DFT results

formula, system, method, remark, result
a vacancy of Al paired with O in place of N at the 180° domain wall on (10-10) in wurtzite AlN, "the zigzag inversion boundary IDB*, charge -2, defect at (0.333, 0.667, 0) and (-0.333, 0.333, 0) of the non-polar parent's cell, one defect per 93 Å² of wall", r2SCAN on r2SCAN+rVV10 geometries, "not checked against measurements; uncorrected for its images' field, which can attract the wall", "trapping energy of the defect at the domain wall, positive if attractive 0.620 eV; absolute energy difference between the two domains 0.000 eV"
Mg on the Zn site at the 180° domain boundary on the (10-10) plane in wurtzite ZnO, "zigzag inversion domain boundary (IDB*), charge state q = 0, one defect per 101 Å² of wall", r2SCAN on r2SCAN+rVV10 geometries, not checked against measurements, "trapping energy of the defect at the domain wall, positive if attractive 0.017 eV; absolute energy difference between the two domains 0.000 eV"
V_O at the 180° domain wall parallel to (010) in the polar orthorhombic Pca2₁ phase of Hf0.5Zr0.5O2, "tetragonal displacement pattern kept, polar layers unshifted, cations ordered on alternate (001) planes, +2 charge state, defect at (x, y, z) = (0.25, 0.75, 0.25) of the nonpolar parent cell, 3-fold O site, areal defect density 1/(53 Å²) on the wall", HSE06 on r2SCAN+rVV10 geometries, "not checked against measurements; the wall slides freely from some places; the wall is held partway through a step, so it depends on the defects' spacing; uncorrected for its images' field, which can attract the wall", "trapping energy of the defect at the domain wall, positive if attractive 0.491 eV"
Sr_Ba at the 180° (100) domain wall in tetragonal BaTiO3, "coherently strained on SrTiO3, defect in the 0 charge state at (0, 0, 0) of the non-polar reference cell, areal defect density on the wall 1/65 Å⁻²", HSE06 on r2SCAN+rVV10 geometries, not checked against measurements, "trapping energy of the defect at the domain wall, positive if attractive 0.000 eV; absolute energy difference between the two domains 0.000 eV"
paired Y_Hf and V_O at the 180° DW on (100) in o-Hf0.5Zr0.5O2 (Pca2_1), "tetragonal pattern: kept, polar layers: in register, cation order: alternating planes along c, defect charge: +1, positions in nonpolar parent cell: (0, 0, 0) and (0.25, -0.25, 0.25), O site coordination: 3, wall area per defect: 51 Å²", LDA on r2SCAN+rVV10 geometries, "not checked against measurements; the defect changes its form as the wall passes; a layer can be half reversed, so the wall's places are only nominal; the wall slides freely from some places; the fixed cell favours places midway through a step; the wall is held partway through a step, so it depends on the defects' spacing; uncorrected for its images' field, which can attract the wall", "trapping energy of the defect at the domain wall, positive if attractive 0.583 eV"
Zr_Ti at the 180° (100) domain wall in tetragonal PbTiO3, "coherently strained on SrTiO3, defect in the 0 charge state at (0.5, 0.5, 0.5) of the non-polar reference cell, areal defect density on the wall 1/145 Å⁻²", r2SCAN on r2SCAN+rVV10 geometries, not checked against measurements, "trapping energy of the defect at the domain wall, positive if attractive 0.085 eV; absolute energy difference between the two domains 0.000 eV"
paired Y_Hf and V_O at the 180° DW on (010) in o-HfO2 (Pca2_1), "for a complex in the +1 charge state at (0, 0, 0) and (0.25, -0.25, 0.25) of the nonpolar parent cell, one per 53 Å² of wall, 3-fold oxygen site, tetragonal distortion unreversed, polar layers in registry", r2SCAN+rVV10, "not checked against measurements; the wall slides freely from some places; the wall is held partway through a step, so it depends on the defects' spacing; uncorrected for its images' field, which can attract the wall", "trapping energy of the defect at the domain wall, positive if attractive 0.500 eV"
Sc_Al + V_N complex at the (21-30)-plane 180° domain wall in wurtzite AlN, "an IDB* broken by a kink at every 2.5 cells, which steps forward by shifting these kinks along, carrying one defect of charge +1 on every 82 Å² of wall, placed at (0.333, 0.667, 0) and (0.333, 0.667, 0.5) in the cell of the non-polar parent", r2SCAN on r2SCAN+rVV10 geometries, "not checked against measurements; uncorrected for its images' field, which can attract the wall", "trapping energy of the defect at the domain wall, positive if attractive 0.214 eV; absolute energy difference between the two domains 0.211 eV"
B on the Al site at the 180° domain boundary on the (10-10) plane in wurtzite AlN, "zigzag IDB*, +4% biaxial strain perpendicular to c, q = 0, 94 Å² of wall per defect", LDA on r2SCAN+rVV10 geometries, not checked against measurements, "trapping energy of the defect at the domain wall, positive if attractive 0.063 eV; absolute energy difference between the two domains 0.000 eV"
Si substituting for Al paired with C substituting for N at the 180° domain wall on (10-10) in wurtzite AlN, "zigzag polarity-inversion boundary IDB*, defect charge 0, crystal coordinates (0.333, 0.667, 0) and (0.333, 0.667, -0.5) on the nonpolar parent's axes, one defect per 93 Å² of interface", PBEsol on r2SCAN+rVV10 geometries, not checked against measurements, "trapping energy of the defect at the domain wall, positive if attractive 0.117 eV; absolute energy difference between the two domains 0.702 eV"
Sc_Ga + V_N complex at the (21-30)-plane 180° domain wall in wurtzite GaN, "an IDB* broken by a kink at every 2.5 cells, which steps forward by shifting these kinks along, carrying one defect of charge +1 on every 87 Å² of wall, placed at (0.333, 0.667, 0) and (0.333, 0.667, -0.5) in the cell of the non-polar parent", LDA on r2SCAN+rVV10 geometries, "not checked against measurements; uncorrected for its images' field, which can attract the wall", "trapping energy of the defect at the domain wall, positive if attractive 0.432 eV; absolute energy difference between the two domains 0.056 eV"
paired Al_Hf and V_O at the 180° DW on (010) in o-HfO2 (Pca2_1), "for a complex in the +1 charge state at (0, 0, 0) and (-0.25, -0.25, 0.25) of the nonpolar parent cell, one per 53 Å² of wall, 3-fold oxygen site, tetragonal distortion unreversed, polar layers in registry", HSE06 on r2SCAN+rVV10 geometries, "not checked against measurements; the wall slides freely from some places; the wall is held partway through a step, so it depends on the defects' spacing; uncorrected for its images' field, which can attract the wall", "trapping energy of the defect at the domain wall, positive if attractive 1.059 eV"